crystal  space group  system  method  lowest zone-center optical phonon frequency (negative if imaginary) [cm-1]
Tl<sub>3</sub>Ga<sub>3</sub>Se<sub>4</sub>Te<sub>2</sub>  Cm  -  PET-MAD-S 1.6+D3(BJ) (machine-learned potential)  30.18
VPt2Se5Te  P3m1  -  r²SCAN+rVV10  23.17
Sc<sub>5</sub>Sb<sub>4</sub>Se  I4/m  -  DFT-PBEsol  63.03
Rb3SbTe4  I-43m  -  MACE-MPA-0 (machine-learned potential)  30.33
Zn2CrO4  C2/c  -  MACE-MPA-0 (machine-learned potential)  65.45
arsenic trichloride (AsCl<sub>3</sub>)  R-3  6 GPa  PET-MAD-S 1.6+D3(BJ) (machine-learned potential)  91.26
Li<sub>2</sub>HCl  R-3m  under biaxial strain of +3% in the (0001) plane  PET-OMat-S (machine-learned potential)  130.1
BaAl<sub>2</sub>GeO<sub>6</sub>  R-3  -  SevenNet-l3i5 (machine-learned potential)  66.64